Computed values

HSE (33% exact exchange) defect and phase energies in mass action gives a solid solution of 25 mol% ZnS in ZnSe, Li-doped at a level of 10^15.3 cm⁻³, grown under hydrogen (10^−1 bar, 1000 °C, anion share 0.83) and thermally annealed at 500 °C (remark: hydrogen from H2 or its compound with the anion, whichever gives it the lower chemical potential) a supersaturation in energy terms of -1.50 eV.